{"compound": "HfSnO4", "space_group": "Pmma", "method": "vdW-DF-cx", "volume per atom [Å³/atom]": 30.0}
{"compound": "AlCu", "system": "(100) film, about 9 Å thick, with Ti for the outermost Al", "method": "DFT (PBEsol)", "density of states within about 0.2 eV of the Fermi energy [states/eV per atom]": 0.531}
{"compound": "CaCd3", "system": "thin film exposing the (111) face, slab thickness of about 13 Å", "method": "DFT (PBEsol)", "work function Φ [eV]": 3.41}
{"compound": "PtIrSi2", "space_group": "Pmn21", "method": "revPBE", "density of states within about 0.4 eV of the Fermi energy [states/eV per atom]": 0.150}
{"compound": "TaSnSe4", "space_group": "P2/m", "method": "r2SCAN+rVV10", "density of states at the Fermi level [states/eV per atom]": 0.467}
{"compound": "ordered GaTe0.75Se0.25", "space_group": "P3m1", "system": "neutral Li_i, (0001) biaxial strain ε = +2.25%, 32-atom cell, relative to the pure elements", "method": "PBE+D4", "remark": "doubtful: it includes the strain energy of another functional's geometry", "ΔE_f [eV]": -0.48}
{"compound": "Rb4Pd3Ni3S8", "space_group": "C2", "system": "neutral Ni-on-Pd antisite (site 3 of 3), 36-atom cell, from the pure elements", "method": "DFT (PBE)", "ΔE_f [eV]": 0.11}
{"compound": "(010)-oriented BaSe2 surface", "space_group": "C2/c", "system": "7.2 Å thick film", "method": "DFT (LDA)", "specific surface energy [J/m2]": 0.69}